Computed values

When p-type carriers in PdSnSe₄ [C2/m, monoclinic] is calculated with r2SCAN + spin-orbit coupling (remark: The undoped crystal's own electrons and holes change the coefficient by 10 μV/K or more up to 10¹⁹ per cm³ at 300 K, up to 10¹⁹ at 600 K and up to 10²⁰ at 900 K, and the second set's often at heavier doping and lower temperature too. Those values, of which some even have their sign reversed, hang on the gap, and on giving electrons and holes the same relaxation time. r2SCAN usually makes a gap too narrow. HSE06 gives these bands a gap of 0.32 eV), the thermopower at 900 K for a doping level of 1e+18 cm⁻³ is -13 μV K⁻¹, the thermopower at 900 K for a doping level of 1e+19 cm⁻³ is 2 μV K⁻¹, the thermopower at 900 K for a doping level of 1e+20 cm⁻³ is 91 μV K⁻¹ and the thermopower at 900 K for a doping level of 1e+21 cm⁻³ is 70 μV K⁻¹.

We ran r2SCAN + spin-orbit coupling on p-type carriers in kotoite-type cadmium orthoborate and found that its thermopower at 600 K for a doping level of 1e+18 cm⁻³ is 666 μV K⁻¹, its thermopower at 600 K for a doping level of 1e+19 cm⁻³ is 468 μV K⁻¹, its thermopower at 600 K for a doping level of 1e+20 cm⁻³ is 275 μV K⁻¹ and its thermopower at 600 K for a doping level of 1e+21 cm⁻³ is 118 μV K⁻¹.

When Y₄SnTe₄ [C2/m, monoclinic] is calculated with HSE06 + spin-orbit coupling, the undoped Seebeck coefficient along the best-conducting direction at 300 K is -26 μV K⁻¹, the undoped Seebeck coefficient along the best-conducting direction at 600 K is -35 μV K⁻¹, the undoped Seebeck coefficient along the best-conducting direction at 900 K is -34 μV K⁻¹, the undoped Seebeck coefficient along the second-best conducting direction at 300 K is -44 μV K⁻¹, the undoped Seebeck coefficient along the second-best conducting direction at 600 K is -59 μV K⁻¹ and the undoped Seebeck coefficient along the second-best conducting direction at 900 K is -67 μV K⁻¹.

We ran r2SCAN+U on barium monoferrite (BaFe₂O₄) [Cmc2₁, orthorhombic] (300 K) and found that its a-axis phonon thermal conductivity κph is 2.2 W m⁻¹ K⁻¹, its κ_lat (b axis) is 2.1 W m⁻¹ K⁻¹ and its lattice part of the thermal conductivity along c is 2.5 W m⁻¹ K⁻¹.

When Dy₃GaO₆ [Cmc2₁, orthorhombic] (600 K) is calculated with DFT (r2SCAN), the frequency below which phonons contribute 50% of κL in 100 nm grains is 59 cm⁻¹ and the frequency below which phonons contribute 90% of κL in 100 nm grains is 190 cm⁻¹.

When 2H-CuAlO2 [P63/mmc] is calculated with DFT (r2SCAN), the mass-specific heat capacity at 300 K is 0.580 J/g·K.

We ran r2SCAN + spin-orbit coupling on copper(I) oxide (Cu₂O) [Imma, orthorhombic] (remark: The undoped crystal's own electrons and holes change the coefficient by 10 μV/K or more up to 10²⁰ per cm³ at 300 K, up to 10²¹ at 600 K and up to 10²¹ at 900 K, and the second set's often at heavier doping and lower temperature too. Those values, of which some even have their sign reversed, hang on the overlap, and on giving electrons and holes the same relaxation time. r2SCAN can close a real gap. HSE06 gives these bands a gap of 0.80 eV) and found that its intrinsic a-axis thermopower at 300 K is -62 μV K⁻¹, its intrinsic a-axis thermopower at 600 K is -65 μV K⁻¹, its intrinsic a-axis thermopower at 900 K is -67 μV K⁻¹, its b-axis Seebeck coefficient αb (undoped, T = 300 K) is -70 μV K⁻¹, its b-axis Seebeck coefficient αb (undoped, T = 600 K) is -77 μV K⁻¹ and its b-axis Seebeck coefficient αb (undoped, T = 900 K) is -78 μV K⁻¹.

We ran DFT (r2SCAN) on Zn2SnGeAs4 [I-4] (remark: signs depend on the cell's orientation) and found that its piezoelectric modulus e14 is 0.09 C m⁻², its piezoelectric modulus e15 is -0.02 C m⁻², its piezoelectric modulus e31 is -0.01 C m⁻² and its piezoelectric modulus e36 is 0.14 C m⁻².